formula & space group & case & measured & functional & result \\
\hline
NASICON-type KSn2P3O12 & - & 119Sn Mössbauer resonance & - & DFT-r2SCAN & mean isomer shift against CaSnO3 or SnO2 -0.29 mm/s \\
Ca2GaAlO5 & Ima2 & - & - & DFT-r2SCAN & elastic constant (C44) 68.1 GPa; elastic constant (C55) 89.3 GPa; elastic constant (C66) 99.4 GPa \\
ZrPbO3 & P21/c, No. 14 & - & ZrPbO3 (Pbam): refractive index = 2.16 (at 589 nm, least principal value) & r2SCAN shifted to the HSE06 gap & refractive index at 589 nm (nearly perpendicular to the ab plane) 2.28; refractive index at 589 nm (along b) 2.38; refractive index at 589 nm (at 5° from a) 2.39 \\
C14H10Br2N2 & P21/c, No. 14 & - & - & r2SCAN+rVV10 & energy above hull 359 meV/atom; cohesive energy 5.06 eV/atom; density 1.99 g/cm³ \\
Na5CoO5C & P2, No. 3 & - & - & r2SCAN+U & mean electron mass 1.10 electron masses \\
Mn3Cu3Te2O16 & Cm, No. 8 & - & - & r2SCAN+U & density 5.40 g/cm³ \\
Mo6Zn7O24 & P-1, No. 2 & - & - & r2SCAN+U & energy of formation -1.82 eV per atom \\
C14H15N3O & P21, No. 4 & - & - & r2SCAN+rVV10 & mean Bader charge (C) 0.25 e; mean Bader charge (H) 0.11 e; mean Bader charge (O) -1.30 e; mean Bader charge (N) -1.29 e \\